Computed values

Compound; Symmetry; Functional; Formation enthalpy [eV per atom]
2H-TaTe2; No. 194; r2SCAN+rVV10; -0.41
Eu2PBr; No. 166; r2SCAN+rVV10; -1.83